formula & symmetry & theory & volume [Å³ per atom] \\
\hline
cubic zinc cadmium sulfide Zn$_{3}$CdS$_{4}$ & P$\bar{4}$3m, No. 215 & PET-OMat-S+D3(BJ) (machine-learned potential) & 20.8 \\